DFT results

In-Ga-Zn oxide (amorphous, 2:1:3 metal atomic ratio), Zn atom (bonded to 4 O; to 5 O without the defect; 3.58 Å from the defect) at interstitial H (charge +1; as a hydroxyl; nearest metals Zn at 2.4 Å, Ga at 2.4 Å, In at 2.4 Å, Zn at 2.6 Å and In at 2.7 Å) by r2SCAN (remark: not checked against measurements; a learned potential made the glass; includes a lasting rearrangement of the glass; without the cell's charged background, about 0.2 eV higher per unit of positive charge; with the core hole its sign may differ) -> Zn 1s BE shift (initial state only) vs. mean Zn BE of the defect-free film 0.02 eV, initial-state chemical shift of the Zn 1s XPS binding energy from the same atom's defect-free value 0.30 eV